First-principles data

Sc2In4O9 (P-3c1), carriers: electrons; HSE06 with spin-orbit coupling where it matters, over all directions; effective mass of electrons 0.33 m0
antiperovskite Mn3IrN (Pm-3m); r2SCAN meta-GGA; largest atomic magnetic moment 3.18 Bohr magnetons; magnetization 0.00 T; Fermi-level spin polarization magnitude 0.00 %; energetic preference for ferromagnetism over the lowest-lying alternative ordering -235 meV per magnetic atom
InPtSc (10-11) (P-62m); r2SCAN meta-GGA; surface energy per unit area 1.30 J m-2
ordered CdSe0.25S0.75 (R3m); r2SCAN meta-GGA; effective mass of electrons 0.15 m0
Ga2BaAs2 (P21/c); r2SCAN+rVV10; calculated band-gap energy 1.47 eV
BiGdSrBaO6 (P-1); r2SCAN meta-GGA; V/N 15.7 Å3/atom
In4Ba3O9 (R32); r2SCAN's bands fitted to HSE06's (with spin-orbit coupling); bandgap of the input band structure (HSE06 with SOC) 3.14 eV
ScFeLi2Si4O12 (C2); r2SCAN+U; rigidity modulus 66 GPa; modulus of elasticity 166 GPa
spinel MgSc2Se4 (Fd-3m); r2SCAN meta-GGA; calculated density 4.10 g/cm³; energy above the convex hull of competing phases -6 meV atom⁻¹; crystal binding energy relative to isolated atoms 4.67 eV per atom
GaSiTe3 (10-13) (P-31m); r2SCAN+rVV10; surface energy per unit area 0.20 J m-2
SiSeS (P21/c), temperature: 300; HSE06+D3; κL along the highest-κL direction (BTE, HSE06, 300 K) 7.45 W/m·K; κL,avg (300 K, isotopically pure, BTE, HSE06) 4.53 W/m·K; four-phonon scattering fraction for heat-carrying phonons at 300 K (BTE, HSE06) 9.4 %; phonon mean free path at which the normalized cumulative κL reaches 0.5 (BTE with HSE06, T = 300 K) 35.9 nm; a-axis lattice thermal conductivity at 300 K (BTE, HSE06) 1.85 W/m·K; HSE06-BTE κl ∥ b at 300 K 3.98 W/m·K
SrSe3 (Aea2); HSE06 with spin-orbit coupling; DOS effective mass of electrons in the n region 0.57 m0; calculated offset of the lowest direct gap above the band gap 0.00 eV
CrP2O7 (P21); HSE06, on the structure from r2SCAN, of the electrons alone, at long wavelengths; birefringence δ 0.249; refractive index n 1.901
PtSmGe (Pnma); phonons alone in r2SCAN, at 300 K; electronic mean free path ℓ at T = 300 K calculated with r²SCAN 4.3 nm
BaSe2S (P-421m); r2SCAN meta-GGA; V/N 28.2 Å3/atom
V6Cu7O19 (P-1); Boltzmann equation in r2SCAN+U; wave-like tunneling fraction of the lattice thermal conductivity at 300 K from the Boltzmann transport equation with r2SCAN+U 23.53 %; mean phonon Γ/ω at 300 K (r2SCAN+U BTE) 5.51 %